Formula, Case, Functional, Remark, Result
H2O(aq) + In(OH)2(OInF(OH)(H2O))(H2O)(aq) → InF(OH)2(H2O)(aq) + In(OH)3(H2O)(aq), "1 M undissociated species in pure water, implicit solvent only", ωB97M-V/SMD//B3LYP-D4, checked against only a few measurements, Gibbs energy of reaction at 25 °C 34.6 kJ/mol; electronic energy of reaction 71.9 kJ/mol
Si(100) (2×1) reconstructed surface with every dimer atom capped by one H, "reaction Si-H* + RuCpEt(CO)2 → Si-RuEt(CO)2* + CpH (RuCpEt(CO)2 = dicarbonyl(cyclopentadienyl)(ethyl)ruthenium), A = 1.18 nm², P = 10 Pa", transition-state theory on ωB97M-V//r2SCAN+rVV10, not checked against measurements, Arrhenius activation energy of desorption of the gaseous product (250 °C) 0.75 eV; log10 of the rate constant of desorption of the gaseous product in s⁻¹ (250 °C) 10.5
polar Pca2₁ ZrO2 containing La on 6.25% of cation sites together with compensating O-site vacancies on 1.56% of O sites, "zero stress, one Zr30La2O63 SQS supercell, coherent switching, oxygen moving across the cation planes, Pbcm pathway", LDA, not checked against measurements, "switching barrier 124.5 meV per formula unit; energy of the reversed state relative to the start, with the dopants left in place 4.4 meV per formula unit; spontaneous polarization (half the charge switched along c) 65.7 μC/cm²"
amorphous In-Zn oxide (In:Zn = 1:3), "In atom (bonded to 6 O at 2.10 to 2.29 Å), defect-free, quenched sample 1", r²SCAN, "such values missed their lab check, which had only other elements; a learned potential made the glass", quadrupole coupling C_Q of ¹¹⁵In -233 MHz; field-gradient asymmetry η 0.38
gas-phase reaction Al(CH3)Br2 → Al(CH3)Br + Br, -, a collision-limit estimate on CCSD(T)//PBE0-D3(BJ) with Lindemann falloff, not checked against measurements, "log10 of an upper bound on the rate constant in s⁻¹ (300 °C, in 100 Pa of N2) -21.6"
otherwise clean 1 ML Ge/Si(001)-(2×1), "reaction SiHCl* → Si* + HCl(g) (elimination from an adsorbed fragment; the group's Cl leaves with one of its own H atoms) bridging neighbouring atoms of two dimers in one row (Ge and Ge), 2.36 nm² slab cell", r2SCAN+rVV10, not checked against measurements; the initial surface has a lower form, reaction energy (to the separated products) 1.77 eV
Al(CH3)3 adsorbed on the Al-terminated RuAl(100) surface pre-covered by 22.3 Ru nm⁻², simulation cell of 1.07 nm² in the surface plane, rev-vdW-DF2, this method missed its lab check on clean surfaces; the program warned about an electronic state; an adsorbed state may be short-lived; it may split as it lands; the layer is metastable, adsorption energy (negative if bound) -3.68 eV; change in adsorption energy from the clean surface (positive if weaker) -2.19 eV
reaction Rh(acac)3* + H* → Rh(acac)2* + Hacac* on Al/Rh-terminated RhAl(110), "Hacac: acetylacetone (enol), acac: acetylacetonate", RPBE//rev-vdW-DF2, "a lower path, on which other bonds change too, may exist; only an estimate, as no saddle converged", activation barrier from the separately adsorbed reactants 0.91 eV